Computed values

crystal & case & functional & remark & 0 K thermochemical limit for the reaction [eV] \\
\hline
gas-phase ion-pair formation e⁻ + WOCl4(PMe3) → WOCl3(PMe3)⁺ + Cl⁻ + e⁻ & - & PBE0-D3(BJ)//ωB97X-D3(BJ) & not checked against measurements & 5.98 \\
the gas-phase dissociative ionization e⁻ + AlH(OMe) → AlH⁺ + OCH3 + 2 e⁻ & - & PBE0-D3(BJ)//ωB97X-D3(BJ) & not checked against measurements & 11.51 \\
electron-induced dipolar dissociation of gaseous BFI$_{2}$ into F⁻ and BI$_{2}$⁺ & - & r2SCAN-D4//ωB97X-D3(BJ) & not checked against measurements & 10.35 \\
gas-phase ion-pair formation e⁻ + Ir(CNMe) → Ir⁺ + CNMe⁻ (as loosely held pieces) + e⁻ & CNMe: methyl isocyanide & PBE0-D3(BJ)//ωB97X-D3(BJ) & not checked against measurements; a ground state's spin is unsure & 12.02 \\
the gas-phase dissociative electron attachment e⁻ + Mo(O)H2 → Mo(O)H + H⁻ & - & CCSD(T)//ωB97X-D3(BJ) & not checked against measurements; some of this molecule's thresholds have a large triples correction & 2.25 \\
gas-phase EI fragmentation pathway MoCl$_{2}$I + e⁻ → MoCl$_{2}$ + I⁺ + 2e⁻ & - & r2SCAN-D4//ωB97X-D3(BJ) & not checked against measurements; includes a large, rough spin-orbit shift & 13.11 \\
gas-phase dissociative electron attachment e⁻ + InEt2(hmds) → InEt(hmds)⁻ + C2H5 & hmds: bis(trimethylsilyl)amido & PBE0-D3(BJ)//ωB97X-D3(BJ) & not checked against measurements & 0.57 \\
gas-phase ion-pair formation e⁻ + AlCl2(NMe3) → AlCl(NMe3)⁺ + Cl⁻ + e⁻ & - & ωB97M-V//ωB97X-D3(BJ) & not checked against measurements & 6.99 \\